crystal  space group  system  theory  remark  result
Te5Se3  Pm-3m  -  DFT (LDA)  -  electronic DOS in a window of about ±0.4 eV centered on the Fermi energy 0.555 states/eV per atom
fcc aluminum  -  substitutional In (In_Al), doped with 6.25% indium  rev-vdW-DF2  -  electronic DOS in a window of about ±0.4 eV centered on the Fermi energy 0.400 states/eV per atom
trigonal Pd-Au-Al compound Pd5AuAl9  P31m  intermediate pair configuration  MS2  -  electronic DOS in a window of about ±0.4 eV centered on the Fermi energy 0.221 states/eV per atom
tetragonal HfNi4As2 (hafnium nickel arsenide)  P4_2/mnm  neutral Hf-on-Ni antisite defect (Hf_Ni), 28-atom supercell  DFT (r2SCAN)  -  electronic DOS in a window of about ±0.4 eV centered on the Fermi energy 0.599 states/eV per atom
hexagonal NbWAlC (niobium tungsten aluminum carbide)  P6_3mc  -  DFT-PBEsol  -  electronic DOS in a window of about ±0.4 eV centered on the Fermi energy 0.436 states/eV per atom
A15 vanadium-gallium  Pm-3n  Hg on the Ga site (Hg_Ga), doped with 25% mercury  DFT-PBE  -  electronic DOS in a window of about ±0.4 eV centered on the Fermi energy 1.323 states/eV per atom; maximum local spin moment 0.000 Bohr magnetons
SnGe9  Cm  -  DFT (r2SCAN)  -  electronic DOS in a window of about ±0.4 eV centered on the Fermi energy 0.036 states/eV per atom
PdCoO2 delafossite  -  Cu on the Pd site (Cu_Pd), doped with 25% copper  LAK  -  electronic DOS in a window of about ±0.4 eV centered on the Fermi energy 0.185 states/eV per atom
α-nickel monosulfide (11-20) surface  P6_3/mmc  5.1-Å-thick slab  DFT (r2SCAN)  -  electronic DOS in a window of about ±0.4 eV centered on the Fermi energy 0.716 states/eV per atom
monoclinic Ti5Nb2N7 (titanium niobium nitride)  C2/m  neutral Ti vacancy defect (Vac_Ti) (site 1 of 3), 42-atom supercell  DFT-PBE  -  electronic DOS in a window of about ±0.4 eV centered on the Fermi energy 0.410 states/eV per atom
hexagonal NbWS2Se2  P-6m2  -  r²SCAN+rVV10  doubtful  electronic DOS in a window of about ±0.4 eV centered on the Fermi energy 0.403 states/eV per atom
rhombohedral tetraindium tritelluride (In4Te3)  R-3m  Pb on the In site (Pb_In) (next to 6 Te), substitution level 1/16  DFT (LDA)  -  electronic DOS in a window of about ±0.4 eV centered on the Fermi energy 0.405 states/eV per atom
orthorhombic SmPtSi3 (samarium platinum silicide)  Fmm2  -  DFT-PBE  doubtful  electronic DOS in a window of about ±0.4 eV centered on the Fermi energy 1.276 states/eV per atom; spin polarization P close to the Fermi level 77.56 %
orthorhombic Co3NiPtCu3Al8  Pmm2  -  SCAN  -  electronic DOS in a window of about ±0.4 eV centered on the Fermi energy 0.303 states/eV per atom; spin polarization P close to the Fermi level -1.25 %; maximum local spin moment 0.841 Bohr magnetons
orthorhombic Au-Tl-Ga compound AuTlGa  Imma  -  DFT-PBEsol  -  electronic DOS in a window of about ±0.4 eV centered on the Fermi energy 0.338 states/eV per atom
orthorhombic YNbB4 (yttrium niobium boride)  Pmmm  neutral Nb vacancy defect (Vac_Nb), 24-atom supercell  DFT (LDA)  -  electronic DOS in a window of about ±0.4 eV centered on the Fermi energy 0.229 states/eV per atom
ThOs₂B₂ (thorium osmium boride)  Fddd, #70  Ba atom occupying a Th lattice site, 1 in 6  r²SCAN+D3(BJ)-ATM  -  electronic DOS in a window of about ±0.4 eV centered on the Fermi energy 0.298 states/eV per atom
hexagonal tantalum mononitride (TaN)  P-62m  -  DFT-PBE  -  electronic DOS in a window of about ±0.4 eV centered on the Fermi energy 0.112 states/eV per atom
trigonal Co-Pt-Ni compound CoPtNi  P3m1  Ir on the Pt site (Ir_Pt), substitution level 1/9  DFT (r2SCAN)  -  electronic DOS in a window of about ±0.4 eV centered on the Fermi energy 0.992 states/eV per atom; spin polarization P close to the Fermi level -66.72 %; net μ_spin per cell 27.13 Bohr magnetons; maximum local spin moment 2.114 Bohr magnetons
monoclinic Pt2Ni2GeSi3  Pm  -  DFT-PBE  -  electronic DOS in a window of about ±0.4 eV centered on the Fermi energy 0.261 states/eV per atom
trigonal PbAlGeH  P3m1  -  DFT-PBEsol  -  electronic DOS in a window of about ±0.4 eV centered on the Fermi energy 0.168 states/eV per atom; Γ-point frequency of the computational cell's topmost phonon branch 1274 cm⁻¹
orthorhombic HfVO4 (hafnium vanadium oxide)  Cmmm  neutral Hf-on-vanadium antisite defect (Hf_V), 24-atom supercell  DFT-PBEsol  -  electronic DOS in a window of about ±0.4 eV centered on the Fermi energy 0.355 states/eV per atom; spin polarization P close to the Fermi level 98.19 %; net μ_spin per cell 3 Bohr magnetons; maximum local spin moment 1.243 Bohr magnetons
Ti3WSi8  C2  Ge substituting for Si (next to 2 Si and 4 Ti), 1 in 24  r²SCAN+SOC  -  electronic DOS in a window of about ±0.4 eV centered on the Fermi energy 0.379 states/eV per atom
moncheite (platinum ditelluride)  -  -  DFT (LDA)  -  electronic DOS in a window of about ±0.4 eV centered on the Fermi energy 0.387 states/eV per atom
cubic Laves phase LuFe2  -  Cu on the Fe site (Cu_Fe), doped with 6.25% copper  DFT-PBE  -  electronic DOS in a window of about ±0.4 eV centered on the Fermi energy 0.926 states/eV per atom; spin polarization P close to the Fermi level -24.07 %; net μ_spin per cell 25.73 Bohr magnetons; maximum local spin moment 2.001 Bohr magnetons
orthorhombic ZrMoS4 (zirconium molybdenum sulfide)  Pmma  neutral S vacancy defect (Vac_S) (next to 1 Mo and 2 Zr), 24-atom supercell  PBE+D3(BJ)  -  electronic DOS in a window of about ±0.4 eV centered on the Fermi energy 0.498 states/eV per atom
cubic perovskite strontium ferrate(IV)  -  La on the Sr site (La_Sr), doped with 14.3% lanthanum  DFT-PBE  -  electronic DOS in a window of about ±0.4 eV centered on the Fermi energy 0.275 states/eV per atom; spin polarization P close to the Fermi level -36.13 %; net μ_spin per cell 23.83 Bohr magnetons; maximum local spin moment 2.830 Bohr magnetons
monoclinic ZrTiSe4 (zirconium titanium selenide)  P2/m  La on the Zr site (La_Zr), 1-in-4 doping, with +2.4% equibiaxial strain parallel to (100)  optB88-vdW  -  electronic DOS in a window of about ±0.4 eV centered on the Fermi energy 0.229 states/eV per atom
orthorhombic NbPdSi (niobium palladium silicide)  Pnma  -  DFT-PBEsol  -  electronic DOS in a window of about ±0.4 eV centered on the Fermi energy 0.568 states/eV per atom
orthorhombic La-Al-Ru compound LaAlRu  Imma  -  PBE+SOC  -  electronic DOS in a window of about ±0.4 eV centered on the Fermi energy 0.737 states/eV per atom
TiNbSi4  F222  Zr substituting for Ti, 1 in 6  DFT-PBE  -  electronic DOS in a window of about ±0.4 eV centered on the Fermi energy 0.267 states/eV per atom
orthorhombic Ti4Ta2MoWSi8  Amm2  -  SCAN  -  electronic DOS in a window of about ±0.4 eV centered on the Fermi energy 0.444 states/eV per atom